Simulation summary

With r²SCAN+D3(BJ)-ATM, we obtain for yttrium scandate (Imma, no. 74) a cell volume per atom of 12 Å3/atom. With DD-RSH-CAM, we obtain for cobalt triantimonide skutterudite (at 1 GPa) a calculated energy gap of 0.7 eV. Measurements on CoSb3 (skutterudite, Im-3) at ambient pressure find a band gap of 0.23 eV. Calculations on ordered Cd0.5Hg0.25Zn0.25Se (Amm2, no. 38) with GGA-PBEsol yield a compression modulus of 54 GPa. With MACE-MPA-0 (machine-learned potential), we obtain for VZrP (P-62m, no. 189) (remark: without LO-TO splitting) a highest-frequency Γ mode without LO–TO splitting of 413 cm⁻¹.